Simulation summary

ScHfRhZn (P4mm) by PBEsol → average DOS within approximately ±0.2 eV of the Fermi level 0.796 states/eV per atom, ⟨v$_F$⟩ 3.208 10⁵ m/s, G$_{VRH}$ 41.55 GPa, VRH-averaged elastic modulus E 111.9 GPa, c$_{11}$ 147.0 GPa, c$_{12}$ 115.6 GPa